Simulation summary

*SiFI3 → *SiI3 + *F on t-MoSi2(112) (tetragonal phase, Si-terminated) | r²SCAN+rVV10//rev-vdW-DF2 (remark: not checked against measurements; an adsorbate has partly split) | reaction energy for separately adsorbed reactants and products -0.52 eV
SiI3OCH(CH2N(CH3)2)(CH3)* → SiI3* + dmap* on the Ni/Si-terminated NiSi(111) surface, dmap: 1-dimethylamino-2-propoxide | r²SCAN+rVV10//rev-vdW-DF2 (remark: not checked against measurements) | reaction energy for separately adsorbed reactants and products -1.24 eV
α-cristobalite SiO2(101) with 4.9 single silanols per nm², reaction La-O-H* + HfCl4 → La-O-HfCl3* + HCl (next cycle's ligand exchange; following O-H* + LaCp3 → O-La(C5H5)2* + CpH and then O-La(C5H5)2* + H2O → O-La(C5H5)(OH)* + CpH and then O-La(C5H5)(OH)* + H2O → O-La(OH)2* + CpH; the grafted La is bonded to two O and two OH of the surface), 1.63 nm² cell | rev-vdW-DF2//r²SCAN+rVV10 (remark: not checked against measurements; other bonds change too; the reference surface relaxed to a lower form) | E_rxn (separated products vs. separated reactants) -0.20 eV | pre-desorption reaction energy, from separated reactants to adsorbed products -0.53 eV | product desorption energy 0.33 eV
decomposition of *CCC to *C2 and *C over IrSi(011) with Si termination (axis convention b < a < c) | optB88-vdW//rev-vdW-DF2 (remark: not checked against measurements) | reaction energy for separately adsorbed reactants and products 0.89 eV
the reaction AlH2* + CoCl2* → AlH2Cl* + CoCl* on Al/Co-terminated CoAl(110) | r²SCAN+rVV10//rev-vdW-DF2 (remark: this method puts whole depositions too far uphill; the energy of spin polarization is rev-vdW-DF2's; the program warned about an electronic state; the slab's lower magnetic state isn't used) | reaction energy for separately adsorbed reactants and products -0.96 eV
clean Pt(111) surface, reaction [C5H14NSi]* + HfCl4 → Cl* + [C5H14NSi]HfCl3* at a full inhibitor layer of (dimethylamino)trimethylsilane (bound by SiMe3(NMe2) → SiC5H14N* + ½ H2; 1.8 per nm²), supercell area of 1.67 nm² | rev-vdW-DF2//r²SCAN+rVV10 (remark: not checked against measurements) | E(adsorbed products) − E(separated reactants) -0.62 eV
amorphous HfO2 with 6.7 OH/nm², reaction O-H* + butanal → O-(butanal·H)*, supercell area of 1.19 nm² | r²SCAN+rVV10 (remark: not checked against measurements; includes a surface proton's move; one patch of a glass that a learned potential made; other bonds change too) | E(adsorbed products) − E(separated reactants) -0.75 eV
the reaction Mo(NH2)(HF)F3* → Mo(NH2)F3* + HF* on Mo/N-terminated β-Mo2N(001) | r²SCAN+rVV10//rev-vdW-DF2 (remark: this method puts whole depositions too far uphill; may include the slab's own magnetism) | reaction energy for separately adsorbed reactants and products -0.05 eV
hydroxylated α-Al2O3(0001), with 15.3 bridging OH per nm², reaction O-H* + B2H6 → O-B2H5* + H2 (first ligand exchange), 1.37 nm² cell | HSE06-D3(BJ)//r²SCAN+rVV10 (remark: not checked against measurements; other bonds change too) | E_rxn (separated products vs. separated reactants) 1.06 eV | pre-desorption reaction energy, from separated reactants to adsorbed products 0.92 eV | product desorption energy 0.14 eV
clean C54-TiSi2(001), reaction Ru(tmm)(CO)3 → Ru(tmm)(CO)2* + CO* (Ru(tmm)(CO)3 = tricarbonyl(trimethylenemethane)ruthenium) at a full inhibitor layer of butanethiol (bound by BuSH → C4H9S* + H*; 5.1 per nm²), less one molecule per cell,, supercell area of 1.57 nm² | r²SCAN+rVV10 (remark: not checked against measurements; the slab has a lower form) | E(adsorbed products) − E(separated reactants) 0.32 eV
clean Si0.5Ge0.5(001)-(2×1) with a_in-plane = a_Si (ε = −2.0%), reaction Al (adatom) + Si (top layer) → Al (top layer) + Si (adatom) (an adatom's exchange into the top layer), surface supercell of 2.36 nm² | RPBE//r²SCAN+rVV10 (remark: not checked against measurements; one random arrangement of the alloy) | reaction energy (ΔE_rxn) 0.36 eV | E_rxn to the product, at the best site located 0.32 eV
bare Mo(110), reaction C2H5S* → C2H5* + S* at a full inhibitor layer of diethyl sulfide (bound by Et2S → C2H5S* + C2H5*; 2.6 per nm²), 1.54 nm² cell | optB88-vdW//r²SCAN+rVV10 (remark: r2SCAN+rVV10 missed its lab check on layers' densities and losses; other bonds change too; the products may lie far above their lowest places; the reference surface relaxed to a lower form) | reaction energy to the adsorbed products -0.58 eV